ilmenite-type ZnMnO3 was studied in the RPA on the spins' coupling (on r2SCAN+U's orbitals) (remark: too small to rank the orders), where its FM stabilisation energy in the random-phase approximation (RPA) equals 2 meV per magnetic atom. monoclinic manganese(II) arsenate (Mn3(AsO4)2) [P2_1/c] was studied in the RPA on the spins' coupling (on r2SCAN+U's orbitals), where its FM stabilisation energy in the random-phase approximation (RPA) equals -14 meV per magnetic atom. orthorhombic MgVO3 [Cmcm] was studied in the RPA on the spins' coupling (on r2SCAN+U's orbitals) (remark: too small to rank the orders), where its FM stabilisation energy in the random-phase approximation (RPA) equals -1 meV per magnetic atom. monoclinic LiCrGe2O6 [C2/c] was studied in the RPA on the spins' coupling (on r2SCAN+U's orbitals) (remark: too small to rank the orders), where its FM stabilisation energy in the random-phase approximation (RPA) equals 0.0 meV per magnetic atom.